First-principles data

W on Mo's site in Mo3Al in Pm-3n was studied in PBEsol (remark: not checked against measurements), where its ΔE_f relative to the most stable W site (Mo-rich limit set by E_f = 0 for a native defect) equals 0.32 eV, its ΔE_f relative to the most stable W site (Al-rich limit set by E_f = 0 for a native defect) equals 0.00 eV and its formation energy relative to the most stable W site, at the midpoint of the chemical potential range equals 0.00 eV. Within r2SCAN, tungsten on the niobium site in niobium trialuminide in I4/mmm (D0_22 structure) (remark: not checked against measurements) is found to have a ΔE_f relative to the most stable W site (Al-rich limit set by E_f = 0 for a native defect) of 0.00 eV, a ΔE_f relative to the most stable W site (Nb-rich limit set by E_f = 0 for a native defect) of 0.02 eV and a formation energy relative to the most stable W site, at the midpoint of the chemical potential range of 0.00 eV. Within r2SCAN, W on Cu's site in CuAl2 in I4/mcm (remark: not checked against measurements) is found to have a ΔE_f relative to the most stable W site (Cu-rich limit set by E_f = 0 for a native defect) of 1.12 eV, a ΔE_f relative to the most stable W site (Al-rich limit set by E_f = 0 for a native defect) of 0.00 eV and a formation energy relative to the most stable W site, at the midpoint of the chemical potential range of 0.45 eV. Within PBEsol, W on Al's site in Ni2Al3 in P-3m1 (the 2d Al site) (remark: not checked against measurements) is found to have a ΔE_f relative to the most stable W site (Ni-rich limit set by E_f = 0 for a native defect) of 0.84 eV, a ΔE_f relative to the most stable W site (Al-rich limit set by E_f = 0 for a native defect) of 1.45 eV and a formation energy relative to the most stable W site, at the midpoint of the chemical potential range of 1.14 eV. Tungsten on the rhodium site in rhodium aluminide in Pm-3m was studied in PBEsol (remark: not checked against measurements), where its ΔE_f relative to the most stable W site (Rh-rich limit set by E_f = 0 for a native defect) equals 1.38 eV, its ΔE_f relative to the most stable W site (Al-rich limit set by E_f = 0 for a native defect) equals 0.00 eV and its formation energy relative to the most stable W site, at the midpoint of the chemical potential range equals 0.00 eV. Within RPBE, tungsten on the aluminum site in zirconium trialuminide in I4/mmm (Al on 4c sites, Al3Zr prototype (D0_23)) (remark: not checked against measurements) is found to have a ΔE_f relative to the most stable W site (Al-rich limit set by E_f = 0 for a native defect) of 2.23 eV, a ΔE_f relative to the most stable W site (Zr-rich limit set by E_f = 0 for a native defect) of 0.07 eV and a formation energy relative to the most stable W site, at the midpoint of the chemical potential range of 0.60 eV. W on Nb's site in NbSi2 in P6222 was studied in r2SCAN (remark: not checked against measurements), where its ΔE_f relative to the most stable W site (Nb-rich limit set by E_f = 0 for a native defect) equals 0.18 eV, its ΔE_f relative to the most stable W site (Si-rich limit set by E_f = 0 for a native defect) equals 0.00 eV and its formation energy relative to the most stable W site, at the midpoint of the chemical potential range equals 0.00 eV. Within PBEsol, interstitial W in NiSi2 in Fm-3m (remark: not checked against measurements; the real crystal may never be dilute in its defects) is found to have a ΔE_f relative to the most stable W site (Ni-rich limit set by E_f = 0 for a native defect) of 0.00 eV, a ΔE_f relative to the most stable W site (Si-rich limit set by E_f = 0 for a native defect) of 1.01 eV and a formation energy relative to the most stable W site, at the midpoint of the chemical potential range of 0.30 eV. Tungsten on the aluminum site in titanium trialuminide in I4/mmm (2b sublattice of Al, Strukturbericht D0_22) was studied in RPBE (remark: not checked against measurements), where its ΔE_f relative to the most stable W site (Al-rich limit set by E_f = 0 for a native defect) equals 2.58 eV, its ΔE_f relative to the most stable W site (Ti-rich limit set by E_f = 0 for a native defect) equals 0.18 eV and its formation energy relative to the most stable W site, at the midpoint of the chemical potential range equals 1.38 eV. Tungsten on the nickel site in nickel monoaluminide in Pm-3m was studied in r2SCAN (remark: not checked against measurements), where its ΔE_f relative to the most stable W site (Ni-rich limit set by E_f = 0 for a native defect) equals 1.48 eV, its ΔE_f relative to the most stable W site (Al-rich limit set by E_f = 0 for a native defect) equals 0.00 eV and its formation energy relative to the most stable W site, at the midpoint of the chemical potential range equals 0.45 eV. W on Ru's site in RuAl in Pm-3m was studied in RPBE (remark: not checked against measurements), where its ΔE_f relative to the most stable W site (Ru-rich limit set by E_f = 0 for a native defect) equals 3.08 eV, its ΔE_f relative to the most stable W site (Al-rich limit set by E_f = 0 for a native defect) equals 1.00 eV and its formation energy relative to the most stable W site, at the midpoint of the chemical potential range equals 2.04 eV. Within RPBE, off-center W on the Si site in zirconium disilicide in Cmcm (Si site, Wyckoff 4c, nearest neighbor Si, d_NN = 2.39 Å) (remark: not checked against measurements) is found to have a ΔE_f relative to the most stable W site (Zr-rich limit set by E_f = 0 for a native defect) of 0.00 eV, a ΔE_f relative to the most stable W site (Si-rich limit set by E_f = 0 for a native defect) of 3.55 eV and a formation energy relative to the most stable W site, at the midpoint of the chemical potential range of 1.34 eV. Tungsten on the silicon site in nickel monosilicide in Pnma was studied in PBEsol (remark: not checked against measurements), where its ΔE_f relative to the most stable W site (Ni-rich limit set by E_f = 0 for a native defect) equals 0.00 eV, its ΔE_f relative to the most stable W site (Si-rich limit set by E_f = 0 for a native defect) equals 4.02 eV and its formation energy relative to the most stable W site, at the midpoint of the chemical potential range equals 1.95 eV.